spin-polarised G0W0@HSE06 (with PBEsol+U's spin-orbit coupling added) predicts that trirutile Ta$_{2}$VO$_{6}$ has an energy separation between spin-up and spin-down conduction band minima from one-shot GW on HSE06 with spin-orbit interaction of 0.00 eV, a HSE06+G0W0 band gap with spin-orbit coupling of 1.47 eV and an energy of the lowest unoccupied d state above the CBM (G0W0 on HSE06, with SOC) of 0.00 eV.
HSE06 predicts that Ag$_{3}$CuF$_{6}$ (#14) has a calculated band gap of 2.15 eV.
r2SCAN gives MnNb$_{2}$N$_{3}$ (#12) a magnetic moment of 0.00 Bohr magnetons per atom.
r2SCAN gives CoNi$_{6}$Ga(112) (#123) an E$_{vac}$ − E$_{F}$ of 4.54 eV.
r2SCAN+rVV10 gives La$_{3}$MoAs$_{5}$ (#1) a volumetric mass density of 6.45 g/cm^3, a signed distance to the hull of all other phases (positive above) of 87 meV atom⁻¹, an E$_{coh}$ of 5.01 eV/atom and a N(E$_{F}$) of 0.13 per eV per atom.
r2SCAN+rVV10 predicts that GeMo$_{2}$O$_{7}$ (#15) has a volumetric mass density of 5.86 g/cm^3, a signed distance to the hull of all other phases (positive above) of 55 meV atom⁻¹, an E$_{coh}$ of 5.61 eV/atom and a N(E$_{F}$) of 0.30 per eV per atom.
r2SCAN gives BaYCuO$_{3}$ (#194) a volumetric mass density of 5.54 g/cm^3, a signed distance to the hull of all other phases (positive above) of 253 meV atom⁻¹ and an E$_{coh}$ of 5.56 eV/atom.
r2SCAN gives YScZrO$_{5}$ (#2) an atomic volume of 12.6 Å3/atom.